Simulation summary

Within MS2, U2S3OCl4 in R3m, rhombohedral (remark: doubtful: it includes the strain energy of another functional's geometry) is found to have a mixing enthalpy with respect to R-3m UO2Cl2 and R-3m US2Cl2 of 6.557 meV atom⁻¹.
Within r²SCAN+D3(BJ), U2SO3Cl4 in R3m, rhombohedral (remark: doubtful: the cell and its end members may not have kept one structure) is found to have a mixing enthalpy with respect to R-3m UO2Cl2 and R-3m US2Cl2 of 8.860 meV atom⁻¹.